Simulation summary

At the hybrid DFT (HSE06) level, K2BeF4 in F-43m shows a computed E_gap of 7.62 eV.
At the hybrid DFT (HSE06) level, PbCsIO6 in P312, #149 shows a computed E_gap of 3.13 eV.
At the r2SCAN+rVV10 level, RbCa2InBr6 in P21/m shows a computed E_gap of 3.86 eV.
At the r2SCAN+U level, the rubidium manganese iodide RbMnI3 in P63/mmc, #194 shows a computed E_gap of 3.32 eV.
According to hybrid DFT (HSE06), the barium gold phosphide BaAuP in P63/mmc, #194 has a computed E_gap of 0.00 eV.
According to hybrid DFT (HSE06), ordered ZrI0.5Br1.5 in Pm, #6 has a computed E_gap of 0.37 eV.
At the hybrid DFT (HSE06) level, Sr2SiB2O7 in P-421m, #113 shows a computed E_gap of 6.92 eV.
At the r2SCAN+rVV10 level, Cd2Sb3Br in C2/c, #15 shows a computed E_gap of 1.05 eV.
At the DFT (PBE) level, the iron hafnium telluride FeHfTe in F-43m, #216 shows a computed E_gap of 0.71 eV.
According to hybrid DFT (HSE06), the rubidium lithium mercury chloride RbLiHgCl4 in Ama2, #40 has a computed E_gap of 4.38 eV.
According to hybrid DFT (HSE06), AgCrS2 (silver chromium disulfide) in R3m, #160 has a computed E_gap of 2.04 eV.
At the DFT (r2SCAN) level, La2CdAl3 intermetallic in P63/mmc, #194 shows a computed E_gap of 0.00 eV.
At the r2SCANh level, LiLuW2O8 in P2/c shows a computed E_gap of 4.81 eV.
According to hybrid DFT (HSE06), NaKSO4 in Cc, #9 has a computed E_gap of 6.89 eV.
At the hybrid DFT (HSE06) level, Pd3Se5Cl in P-1 shows a computed E_gap of 1.33 eV.
At the r2SCANh level, Cu3PS4 (copper thiophosphate) in P-43m, #215 shows a computed E_gap of 0.71 eV.